Computed values

## HfGeSi4N8 [Pm]
DFT-PBE results
calculated Eg^dir: 2.832 eV